According to DFT-r2SCAN, WSi2N4 (No. 194) has a formation energy from the elements of -1.11 eV atom⁻¹.
At the r2SCANh level, Ca7MgZn8O16 (No. 31) (no spin) shows a cell volume per atom of 11.7 Å³/atom.
At the r2SCAN, with faces that a learned potential relaxed and DFT didn't level, LuO(OH) (No. 87) shows an energy of formation of a 5 nm nanocrystal based on surface slabs optimised with an ML potential instead of DFT of -2.700 eV atom⁻¹.
At the r2SCAN+rVV10 level, CaLu2Te4 (No. 166) (element: Te) shows a Te vacancy formation energy E_vac at the surface of 3.95 eV.
According to r2SCAN+U, a (0 0 1) slab of Ca5Mn2O8 (No. 71) has a specific surface energy of 0.82 J/m².
At the r2SCAN+rVV10 level, GdCuHg7Zn7Se8S8 (No. 8) shows a G-modulus of 16 GPa and an E of 45 GPa.
According to DFT-HSE06, AlVO(PO4) (C2/c) has a maximum local moment m_max of 2.22 μB, a magnetisation μ0M of 0.00 T and a magnetic energy difference ΔE = E_other − EFM (lowest-energy other order) of -29 meV per magnetic atom.
At the DFT-r2SCAN level, K3SrCaY3Mn4O16 (P-1) (remark: the magnetic order is undecided) shows a maximum local moment m_max of 2.40 μB, a magnetisation μ0M of 0.40 T and a magnetic energy difference ΔE = E_other − EFM (lowest-energy other order) of 0.0 meV per magnetic atom.
At the the study of doping limits (r2SCAN+rVV10, against HSE06's band edges) level, MgZn2TeSe2 (No. 36) shows a p-type doping limit relative to the valence band maximum of -0.05 eV, an EC − EF at the n-type doping limit of 0.35 eV and a larger of the n-type and p-type doping limits of 0.35 eV.
According to DFT-r2SCAN, SiO2 (Im-3m) has a crystallographic density Dx of 1.65 g/cm3, an energy relative to competing phases of 26 meV per atom and a cohesive energy of 6.44 eV atom⁻¹. Experiment gives SiO2 (hexagonal) a density of 2650 kg/m³ (298 K). Experiment gives SiO2 (phase not stated) a cohesive energy of 424 kcal/mol.
At the r2SCAN+U level, Li3FeAl2O6 (No. 33) shows a formation energy from the elements of -2.65 eV atom⁻¹.
At the DFT-r2SCAN level, Y9Co8Al7 (No. 6) shows a calculated bandgap energy of 0.00 eV.
At the DFT-r2SCAN level, Ac2GaN2 (No. 63) shows a bulk modulus B0 of 102 GPa.
According to DFT-PBEsol, TiTaAuN (No. 164) has a formation energy from the elements of -1.00 eV atom⁻¹.
According to DFT-r2SCAN, MnCoAl2 (No. 139) (remark: the magnetic order is undecided) has a net magnetic moment μ of 0.00 μB/atom.
According to DFT-HSE06, phenakite-type BeP2N4 has a calculated bandgap energy of 5.59 eV.
At the DFT-r2SCAN level, CaNd2Pt2 (No. 148) shows a crystallographic density Dx of 9.19 g/cm3, an energy relative to competing phases of 3 meV per atom and a density of states at the Fermi level of 0.69 per eV per atom.
According to DFT-HSE06, Cu2MoO5 (No. 12) has a maximum local moment m_max of 0.74 μB, a magnetisation μ0M of 0.00 T and a magnetic energy difference ΔE = E_other − EFM (lowest-energy other order) of -5 meV per magnetic atom.
According to DFT-r2SCAN, Zr5N2 (No. 15) has a net magnetic moment μ of 0.00 μB/atom.
At the DFT-r2SCAN level, IrSi (No. 14) shows a formation energy from the elements of -0.64 eV atom⁻¹. Experimentally, IrSi (Pnma) has a formation enthalpy of -133.89 kJ/mol.
At the DFT-r2SCAN level, a (0 0 1) slab of Mg2HgSn3I12 (No. 2) shows an E_vac − E_VBM of 5.90 eV.
According to DFT-r2SCAN, Ag3Au2Zn2 (R-3m) has a bulk modulus B0 of 115 GPa.
At the DFT-r2SCAN level, Mo3Se3I (No. 148) shows a G-modulus of 26 GPa and an E of 65 GPa.
According to r2SCAN+rVV10, a (30-31) slab of Cu3Sn (No. 194) has an E_vac − EF of 4.62 eV.
According to DFT-r2SCAN, BaNi5Ga3 (No. 65) has a cell volume per atom of 15.9 Å³/atom.
According to DFT-r2SCAN, the (50-1) surface of HfSnO4 (P2/m) has a specific surface energy of 1.26 J/m².
At the r2SCAN+rVV10, at 300 K with vibrations level, Li2BeMo2Si3N8 (No. 194) shows a r2SCAN volume at 300 K including vibrational effects of 9.21 Å³/atom.
At the DFT-r2SCAN level, Re2Fe (I4/mmm) shows a net magnetic moment μ of 1.10 μB/atom.
According to DFT-r2SCAN, a (1 0 -3) slab of PrErS3 (No. 11) (remark: 4f levels left out) has an E_vac − E_VBM of 5.65 eV.
According to DFT-r2SCAN, Li8Hf3TiN8 (No. 6) has a G-modulus of 123 GPa and an E of 280 GPa.
According to the study of a defect in HSE06 (with r2SCAN's lattice and size correction), a H interstitial in B3As2P (No. 36) has a donor level below the CBM (HSE06) of 1.26 eV, a HSE06 acceptor ionisation energy of the defect, measured from the top of the valence band of 0.70 eV, a depth of the deepest CTL from the closest band edge (HSE06 hybrid functional) of 0.70 eV and a HSE06 formation energy of H_i⁺ at the VBM (H2 gas reference) of 2.58 eV.
At the DFT-r2SCAN level, Cu2MgGeSe4 (No. 82) shows a crystallographic density Dx of 4.95 g/cm3, an energy relative to competing phases of 25 meV per atom and a cohesive energy of 3.51 eV atom⁻¹.